Calculated properties

Crystal	Symmetry	System	Theory	Result
SrRh2Al3	Cmcm	(100) surface plane	the study of adsorption in HSE06 (starting from r2SCAN's structures)	ΔE_H* (HSE06) -0.35 eV; ΔE_S* (HSE06) -2.715 eV; hydrogen adsorption energy minus sulfur adsorption energy with the HSE06 hybrid functional 2.37 eV
CaPt2Al2	I4/mmm	(103) surface plane	the study of adsorption in HSE06 (starting from r2SCAN's structures)	ΔE_H* (HSE06) -0.356 eV; HSE06 adsorption energy of CO -1.12 eV; HSE06-calculated ΔE_H* − ΔE_CO* 0.77 eV
CaGa2P2	P6_3/mmc	(10-10) surface plane	the study of adsorption in HSE06 (starting from r2SCAN+rVV10's structures)	ΔE_H* (HSE06) -0.46 eV
BaCu4As2	R-3m	(0001) surface	the study of adsorption in HSE06 (starting from r2SCAN's structures)	ΔE_H* (HSE06) -0.597 eV; HSE06 adsorption energy of CO -0.36 eV; HSE06-calculated ΔE_H* − ΔE_CO* -0.23 eV
LaRh3	P6_3/mmc	(0001) surface plane	the study of adsorption in HSE06 (starting from r2SCAN's structures)	ΔE_H* (HSE06) -0.834 eV
wurtzite-stannite Cu2MgSiSe4	-	(010) surface plane	the study of adsorption in HSE06 (starting from r2SCAN's structures)	ΔE_H* (HSE06) 1.48 eV
Cu2CdSiTe2S2	C2	(100) surface plane	the study of adsorption in HSE06 (starting from r2SCAN's structures)	ΔE_H* (HSE06) 1.42 eV
α-Ti	P63/mmc	(10-11) surface	the study of adsorption in HSE06 (starting from r2SCAN's structures)	ΔE_H* (HSE06) -1.40 eV; HSE06 adsorption energy of OH -2.808 eV; HSE06-calculated ΔE_H* − ΔE_OH* 1.40 eV
Cr8O21	P-1	(012) surface plane	the study of adsorption in HSE06 (starting from r2SCAN's structures)	ΔE_H* (HSE06) -1.19 eV
PtAu2	I4/mmm	(001) surface	the study of adsorption in HSE06 (starting from r2SCAN's structures)	ΔE_H* (HSE06) -0.042 eV; HSE06 adsorption energy of CO -0.58 eV; HSE06-calculated ΔE_H* − ΔE_CO* 0.53 eV
Zr5O2	C2/c	(22-1) surface	the study of adsorption in HSE06 (starting from r2SCAN's structures)	ΔE_H* (HSE06) -1.47 eV
Mg2Au	Pnma	(210) surface plane	the study of adsorption in HSE06 (starting from r2SCAN's structures)	ΔE_H* (HSE06) -0.214 eV; HSE06 adsorption energy of CO -0.24 eV; HSE06-calculated ΔE_H* − ΔE_CO* 0.02 eV
Pd3Ge	I4/mcm	(101) surface plane	the study of adsorption in HSE06 (starting from r2SCAN's structures)	ΔE_H* (HSE06) -0.56 eV; ΔE_S* (HSE06) -0.639 eV; hydrogen adsorption energy minus sulfur adsorption energy with the HSE06 hybrid functional 0.08 eV
ScRh3As	I4mm	(001) surface	the study of adsorption in HSE06 (starting from r2SCAN's structures)	ΔE_H* (HSE06) -0.881 eV
Ru2B3	P6_3/mmc	(0001) surface plane	the study of adsorption in HSE06 (starting from r2SCAN's structures)	ΔE_H* (HSE06) -1.279 eV; HSE06 adsorption energy of CO -2.36 eV; HSE06-calculated ΔE_H* − ΔE_CO* 1.08 eV
TiW	Cmmm	(010) surface plane	the study of adsorption in HSE06 (starting from r2SCAN's structures)	ΔE_H* (HSE06) -1.18 eV